Simulation summary

a-MoO3 surface (4.1 OH nm⁻²) representing the native oxide of molybdenum, MoCl5 adsorbed on a full inhibitor layer of ethanol (bound by EtOH + OH* → C2H5O* + H2O; 3.4 per nm²), 1.46 nm² surface unit cell by rev-vdW-DF2//r²SCAN+rVV10 (remark: not checked against measurements; one patch of a glass that a learned potential made) -> ΔE_ads for the molecularly adsorbed state (negative = stable) -1.31 eV
gas-phase dissociative ionization e⁻ + (SiMe2OMe)2O → (CH3)2SiOSi(CH3)2OCH3 + OCH3⁺ (rearranged) + 2 e⁻, parent molecule: 1,3-dimethoxytetramethyldisiloxane by PBE0-D3(BJ)//ωB97X-D3(BJ) (remark: not checked against measurements) -> thermochemical threshold at 0 K 12.28 eV
atomic P on the Si-terminated C54-TiSi2(111) surface, axes a < b < c, 1.5 P atoms/nm², most stable site by BEEF-vdW on rescaled rev-vdW-DF2 geometries (remark: the same calculation in rev-vdW-DF2 missed its lab check on pure metals; the clean surface is partly reconstructed) -> E_ads(P) vs. PH3(g) − 3/2 H2(g) (exothermic if < 0) -0.77 eV
atomic N adsorbed on α-cristobalite SiO2(101) with 2.4 OSiMe3 and 2.4 OH per nm², coverage 0.61 per nm², reacted: CH3N (with CH3 from the surface, on Si) by ωB97M-V//r²SCAN+rVV10 (remark: not checked against measurements; one of several forms of this termination; other products may be lower) -> reaction energy for chemisorption from the gas, with reaction at the surface (negative = exothermic) -3.50 eV
Ru, vacancy-assisted diffusion of substitutional Mo on Ru sites, path: the lowest for long-range travel by RPBE (remark: a rival form or path lies close; the same calculation in PBEsol missed its lab check) -> volume of migration, defined as +∂Em/∂p 3.0 Å3, rate of change of the diffusion barrier with equibiaxial tensile strain in the (001) plane -70 meV/%, min. dE_m/dε over orientations (uniaxial stress ∥ [100], tensile ε > 0) -57 meV/%, max. dE_m/dε over orientations (uniaxial stress ∥ [100], tensile ε > 0) 27 meV/%
amorphous phase of In-Ga-Zn-O with 3:1:1 cation stoichiometry, O atom (neighbours Ga at 1.96 Å (which has 3 O), In at 2.15 Å (4 O), In at 2.23 Å (5 O), In at 2.35 Å (6 O); 2.56 Å from the defect) at an O vacancy holding one H (charge 0; as H on metal; the missing O was bonded to 3 In and 1 Ga; nearest metals Ga at 1.6 Å, In at 2.3 Å, In at 2.5 Å, In at 3.6 Å and Ga at 3.8 Å) by DFT-r2SCAN (remark: a learned potential made the glass; it may ionize in a larger cell; this form is never the stable one in HSE06) -> integrated s spin density within the atom's PAW sphere 0.013 electrons, α minus β p-electron population in the atom's PAW sphere 0.057 electrons
Si(111) with one H on each top Si atom, etch step H(g) → H (on the site's own Si), with the surface's Si-Si (the named bond) parted, which frees SiH2(OH)2 (the first reaction of H• near the Si-Si back bond of (*Si)SiH(OH)2), surface unit cell of 1.15 nm² by r²SCAN+rVV10 -> ΔE_ZPE for the barrier measured from the adsorbed state 0.05 eV, ZPE(TS) − ZPE(separated reactants) 0.06 eV, zero-point energy change upon adsorption prior to reaction 0.01 eV
amorphous phase of In-Ga-Zn-O with 3:1:2 cation stoichiometry, O atom (bonded to 3 In and 1 Ga at 1.95 to 2.27 Å), defect-free, melt-quenched sample 7 by HSE06 on r²SCAN geometries (remark: such values missed their lab check; a learned potential made the glass) -> ¹⁷O QCC (C_Q) 3.43 MHz